Computed values

Within B2GP-PLYP-D3(BJ)//ωB97X-D3(BJ), the dissociative attachment process e + MoCl4(NH2) → Cl + MoCl3(NH2)⁻ in the gas phase (remark: not checked against measurements) is found to have a thermochemical threshold at 0 K of 0.34 eV. Within ωB97M-V//ωB97X-D3(BJ), the I⁻ + SeI⁺ ion-pair channel of gas-phase SeI2 under electron impact (remark: not checked against measurements) is found to have a thermochemical threshold at 0 K of 7.32 eV. Within B2GP-PLYP-D3(BJ)//ωB97X-D3(BJ), the gas-phase dissociative electron attachment e⁻ + SnF4(C2H4) → SnF3(C2H4)⁻ (as loosely held pieces) + F (remark: not checked against measurements) is found to have a thermochemical threshold at 0 K of 0.45 eV. the H⁻ + BH2(OH2)⁺ ion-pair channel of gas-phase BH3(OH2) under electron impact was studied in ωB97M-V//ωB97X-D3(BJ) (remark: not checked against measurements), where its thermochemical threshold at 0 K equals 9.18 eV. Within B2GP-PLYP-D3(BJ)//ωB97X-D3(BJ), the gas-phase dissociative electron attachment e⁻ + WEtCl5 → WCl5 + C2H5⁻ (remark: not checked against measurements) is found to have a thermochemical threshold at 0 K of 1.43 eV. Within ωB97M-V//ωB97X-D3(BJ), the gas-phase dissociative ionization e⁻ + SnH3Et → SnH3 + C2H5⁺ + 2 e⁻ (remark: not checked against measurements) is found to have a thermochemical threshold at 0 K of 10.72 eV. Within B2GP-PLYP-D3(BJ)//ωB97X-D3(BJ), the gas-phase dissociative electron attachment e⁻ + Rh(acac)(C2H4) → Rh(acac)⁻ + C2H4 (acac: acetylacetonato) (remark: not checked against measurements; a ground state's spin is unsure) is found to have a thermochemical threshold at 0 K of 1.57 eV. Within r2SCAN-D4//ωB97X-D3(BJ), the gas-phase dissociative ionization e⁻ + IrCp(NMe3) → IrCp⁺ + NMe3 + 2 e⁻ (remark: not checked against measurements) is found to have a thermochemical threshold at 0 K of 8.40 eV.